Calculated properties

crystal; space group; system; method; remark; result
RhCuAl4; I422; Cd on the Al site, sublattice concentration 1/16; vdW-DF2; doubtful: it includes the strain energy of another functional's geometry; substitution energy 0.77 eV
lautite (CuAsS); Pnma; (001) surface, 5.4 Å film; DFT-LDA; -; mean density of states in a window of roughly ±0.2 eV centred on EF 0.315 states/eV per atom